Computed values

* europium gallium germanide (EuGaGe) (space group P63/mmc, No. 194), neutral europium self-interstitial, cell size N_atoms = 36: r²SCAN (remark: doubtful) density of states N(E) averaged over approximately EF ± 0.4 eV 1.728 states/eV per atom
* LuSeO3F (space group P21/m, No. 11), (010) face, 13.8 Å thick layer: PBEsol surface energy σ 0.4 J/m2
* titanium vanadium oxide (TiVO4) (space group P21/m, No. 11), (010) face, 7.3 Å thick layer: r²SCAN electron affinity 4.8 eV
* NbW3Se6Te2 (space group Pm, No. 6), neutral tungsten vacancy defect (site 3 of 3), cell size N_atoms = 24: r2SCAN+rVV10 (remark: doubtful: the cells may differ in a second way, such as a distortion that only some of them made, so their differences needn't come from the stated change) density of states N(E) averaged over approximately EF ± 0.4 eV 0.409 states/eV per atom
* MgGeP2 (space group I-42d, No. 122), substitutional silicon impurity at the magnesium site, 1 of 8 replaced: r²SCAN substitutional energy 2.7 eV
* potassium platinum hydride (K2PtH4) (space group P42/mnm, No. 136), (100) face, 5.6 Å thick layer: LDA electron affinity 1.9 eV
* Sr2CaAu (space group Pnma), (010) surface, 15.5 Å film: r2SCAN+SOC vacuum work function 2.5 eV
* cesium rubidium copper antimonide (Cs3Rb2CuSb2) (space group R-3m, No. 166), (10-10) face, 9.0 Å thick layer: HSE06 (remark: doubtful: the gap is so narrow that the bands may be crossed or inverted) theoretical energy band gap 0.1 eV
* calcium cobalt manganese oxide (Ca3CoMnO6) (space group R-3c, No. 167), neutral cobalt vacancy defect, 44-atom host supercell, chemical potentials taken from the elemental phases: r2SCAN+rVV10 (remark: doubtful: it includes the strain energy of another functional's geometry) formation enthalpy 1.1 eV
* W-Cr compound WCr2 (space group P63/mmc, No. 194), (10-10) face, 8.2 Å thick layer: r²SCAN density of states N(E) averaged over approximately EF ± 0.2 eV 1.023 states/eV per atom
* Pt-Cu-Zn compound PtCu3Zn4 (space group Pmma, No. 51), neutral zinc vacancy defect (site 1 of 2), cell size N_atoms = 32: r2SCAN+SOC density of states N(E) averaged over approximately EF ± 0.4 eV 0.291 states/eV per atom
* indium gallium phosphide (In4Ga3P7) (space group Cm, No. 8), neutral gallium vacancy defect (site 2 of 3), 42-atom host supercell, chemical potentials taken from the elemental phases: SOGGA11 (remark: doubtful: it includes the strain energy of another functional's geometry) formation enthalpy 4.1 eV
* La-Y-Ni-Cu compound LaYNiCu (space group Amm2, No. 38), neutral yttrium vacancy defect, 24-atom host supercell, chemical potentials taken from the elemental phases: HSE06 (remark: doubtful: it includes the strain energy of another functional's geometry) formation enthalpy 2.3 eV
* PdCu2Sn2 (space group P-6m2), Li substituting for Pd, 1 in 6: HSE06 density of states N(E) averaged over approximately EF ± 0.4 eV 0.265 states/eV per atom
* cobalt silicide (Co3Si) (space group Cmcm, No. 63): r²SCAN density of states N(E) averaged over approximately EF ± 0.2 eV 0.470 states/eV per atom, degree of spin polarisation around EF -8.76 %, maximum spin magnetic moment on a single atom 1.923 μB
* CsAlTe2 (space group C2/c): r²SCAN formation enthalpy -1.0 eV per atom
* ordered AlP0.25As0.75 (space group Pm, No. 6), neutral aluminum-on-phosphorus antisite defect, cell size N_atoms = 32: r²SCAN total spin magnetic moment of the cell 1.996 μB, maximum spin magnetic moment on a single atom 0.168 μB
* titanium palladium sulfide (Ti2PdS6) (space group P-1, No. 2), two-dimensional structure, number of layers: 1: HSE06+D3 IP 6.1 eV
* Ag3PtAlGa (space group Pm): MS-B86bl theoretical energy band gap 0.0 eV
* Fe-Pt compound Fe2Pt (space group I41/amd, No. 141), (001) face, 16.9 Å thick layer: r²SCAN magnetic moment per atom 2.2 μB per atom
* iron arsenide (Fe5As4) (space group Imm2, No. 44): HSE06 density of states N(E) averaged over approximately EF ± 0.4 eV 0.280 states/eV per atom, degree of spin polarisation around EF 7.24 %, maximum spin magnetic moment on a single atom 3.076 μB
* silver copper antimonide (AgCuSb) (space group I4/mmm, No. 139): PBEsol V/N 18 A^3/atom
* TiNb2Ni3Cu3Al3 (space group Imm2, No. 44): r2SCAN+rVV10 density of states N(E) averaged over approximately EF ± 0.4 eV 0.393 states/eV per atom, formation energy referenced to the F-43m phases of TiNiCuAl and NbNiCuAl -15.03 meV per atom
* Hf-Pt-Ga compound HfPtGa (space group P-62c, No. 190), substitutional scandium impurity at the hafnium site, 1 of 12 replaced: PBEsol density of states N(E) averaged over approximately EF ± 0.4 eV 0.368 states/eV per atom
* Li2ZnSiSe2Te2 (space group C2, No. 5): PBEsol V/N 25 A^3/atom
* strontium lanthanum telluride (SrLa4Te5) (space group I4/mmm, No. 139): PBEsol theoretical energy band gap 0.0 eV
* ordered In0.125Ga0.625Al0.25P (space group Pm, No. 6), neutral interstitial hydrogen atom, cell size N_atoms = 32: revTPSS theoretical maximum gap around the Fermi energy 1.019 eV, theoretical energy of the lowest unoccupied state relative to the highest occupied state 0.000 eV
* Rb3NbS2Te2 (space group Fmm2, No. 42): PBEsol VRH shear modulus G 5.34 GPa, E_Hill 14.16 GPa, maximum zone-centre vibrational frequency of the computational cell 441.5 cm-1, Poisson's ratio from the Hill-averaged bulk and shear moduli 0.326, vL (polycrystal) 2.358 km s⁻¹, transverse sound velocity vt of the polycrystalline aggregate 1.199 km s⁻¹
* ordered Cs0.5Rb0.5Ag3S2 (space group C2/m, No. 12): HISS+SOC directional harmonic mean hole mass ⟨1/mh*⟩⁻¹ 0.656 m_e
* Zr4SnPN2 (space group P-6m2), neutral O interstitial, 32-atom cell: PBEsol density of states N(E) averaged over approximately EF ± 0.4 eV 0.347 states/eV per atom
* Ba-Ir-Ga-Sn compound BaIr2GaSn (space group P4/nmm, No. 129): BEEF-vdW density of states N(E) averaged over approximately EF ± 0.4 eV 0.476 states/eV per atom
* SiSbTe3 (space group R-3, No. 148): rev-vdW-DF2 formation enthalpy -0.1 eV per atom